Formula  Method  Remark  Substitution energy (Pt taken from solid Pt, Cu returned to solid Cu) [eV]  Segregation energy (from the like site 3.7 Å deep, negative if this site is favored) [eV]
Pt in place of one Cu atom 1.2 Å below the Cu(110) surface  RPBE on rescaled rev-vdW-DF2 geometries  the same calculation in rev-vdW-DF2 missed its lab check on pure metals  -0.66  -0.03